DFT results

Q: What does HSE06 give for iron(III) tellurite in Pnma?
A: The calculated minimum direct energy gap is 3.08 eV.

Q: What does r2SCAN+D4 give for V6MoSe14 in R3?
A: The magnetic moment per atom is 0.00 μ_B/atom.

Task: estimate the r²SCAN result for LaPt in Pnma (elements: metals) (remark: another defect is cheaper).
Answer: minimum site-exchange energy of two unlike atoms 5.67 eV

Task: estimate the r2SCAN+rVV10 result for a (10-10) slab of NaTaTe2 in P63/mmc.
Answer: electron work function 3.38 eV

Task: estimate the r²SCAN result for Ba4CaGa2Sb in I4/mcm.
Answer: magnetic moment per atom 0.12 μ_B/atom

Task: estimate the r2SCAN+rVV10 result for Na2Pd5GeI2Br2 in I4/mmm (ISPIN = 1).
Answer: mass per unit volume 6.41 g/cm^3, cohesive energy 3.59 eV/atom and D(EF) 0.459 per eV per atom

Q: What does HSE06 give for BiAl(BO3)2 in R-3?
A: The calculated energy band gap is 5.64 eV.

Q: What does r²SCAN give for a (0001) slab of Li3Ti3Mo4Si4N16 in P3m1?
A: The specific surface energy is 0.04 J/m^2.